NbLiS2 (space group P-6m2, no. 187) by DFT-PBEsol -> mean electron effective mass 0.46 electron masses
PbIr (space group P6_3/mmc, no. 194) by RPA@r2SCAN -> formation energy 0.21 eV per atom
CH6N3O4Re (space group P-1), at 4 GPa by r2SCAN+D3(BJ) -> onset of strong absorption (10 per μm) 4.466 eV, reflectance at 589 nm 11.71 %, refractive index at 589 nm 2.040, extinction coefficient at 589 nm 0.000, refractive index at 193 nm 2.065, extinction coefficient at 193 nm 0.580
Na3KI4 (space group Cmmm, no. 65) by SevenNet-0 (machine-learned potential) -> formation energy -1.44 eV per atom
gray arsenic (space group R-3m, no. 166), at 0.5 GPa by r2SCAN+D3(BJ) (remark: doubtful) -> lattice constant c 10.48 Å [experiment: As (arsenic structure, R-3m) at ambient pressure: a = 3.76, c = 10.555 Å (299 K, X-ray diffraction)]
Bi2Na2O2SSe (space group P4mm, no. 99) by rev-vdW-DF2 -> volume 19.3 Å³ per atom
Ir3Ni2 (space group I4/mmm) by DFT-r2SCAN -> density 17.93 g/cm³, mean distance to the nearest neighbour 2.583 Å, lattice constant a 2.686 Å, lattice constant c 17.82 Å, mean distance from the Ni site to its 12 nearest neighbours 2.619 Å
BaCd2 (space group Imma) by DFT-HSE06 -> theoretical band gap 0.00 eV
AlNiCoTi (space group P4_222, no. 93) by DFT-r2SCAN -> bulk modulus 185 GPa
In3Rh4Ti (space group I4/mmm, no. 139) by MACE-MPA-0 (machine-learned potential) (remark: doubtful: it relaxed to a cell whose proportions differ from the given one's by over 8%) -> bulk modulus 128 GPa
PtCoCu2Al6 (space group P3m1) by mBEEF -> density of states within about 0.2 eV of the Fermi level 0.227 states/eV per atom
PtAg7 (space group C2/m, no. 12) by HISS -> theoretical band gap 0.00 eV